Compound, Symmetry, Method, Remark, Formation enthalpy [eV per atom], observed
SiSnO4, Cmmm, r²SCAN+D3(BJ), -, -2.29, -
beta-CuI, #186, PBEsol, -, -0.29, "CuI (marshite, F-43m): formation enthalpy = -67.8 kJ/mol, or -0.351 eV/atom (298 K)"
Cd3ZnTe4, Cmmm, PET-MAD-S 1.6 (machine-learned potential), -, -0.37, -
PtAu2NiSi4, Pm, MACE-MPA-0 (machine-learned potential), -, -0.23, -
Ga3Al3N5P, P3m1, PBEsol, doubtful: it includes the strain energy of another functional's geometry, -0.77, -
Re2Ag, #69, PBEsol, -, 0.47, -
Ba2TiSnO6, #225, PBE, -, -2.60, -
ZrNb4C2N3, R3m, PBEsol, -, -1.11, -
Sc3BN4, #11, PET-OMat-S (machine-learned potential), -, -1.43, -
SnC7, #146, r2SCAN, -, 1.46, -
Ta2VN3, #187, PBE, -, -0.95, -
Bi2Te, #129, MACE-MPA-0 (machine-learned potential), doubtful: it includes the strain energy of another functional's geometry, 0.08, -
ordered Hg0.5Cd0.5S0.75Se0.25, #156, PBE+D3(BJ), doubtful: it includes the strain energy of another functional's geometry, -0.45, -
WSe3, #113, revPBE, -, -0.02, -
HfTi8, #38, PET-MAD-S 1.6 (machine-learned potential), -, 0.01, -
fluorite-type PtIn2, -, revPBE, -, -0.47, -
TaWS2Se2, #156, PET-OMat-S (machine-learned potential), doubtful: it includes the strain energy of another functional's geometry, -0.77, -
ordered Hf0.5Zr0.25Ti0.25S2, #82, SevenNet-l3i5 (machine-learned potential), -, -1.26, -
PbSrSn2O6, #123, LDA, -, -2.09, -
CaZnSeTe, #156, PBEsol, -, -1.01, -
ordered Ga0.5In0.5As0.5Sb0.5, #12, PBEsol, -, 0.01, -
Be2InN2Cl, #187, MS2, -, -0.39, -
Ca2TiSnO6, Fm-3m, PBEsol, -, -2.66, -
ordered AlP0.25As0.75, #38, PET-MAD-S 1.6 (machine-learned potential), -, -0.64, -